Task: estimate the DFT-r2SCAN result for Si-on-P substitution at the Ga-core perfect 60° dislocation of GaP in F-43m, no. 216 (Burgers vector 1/2⟨110⟩, line along ⟨110⟩, glide plane (111), core structure: glide set, with a 5/7 ring and a single period, one defect per 15.4 Å of line).
Answer: distance between silicon and its closest atom in the bulk, charge -1 2.35 angstrom and Löwdin charge of Si in the bulk, charge state -1 -0.08 e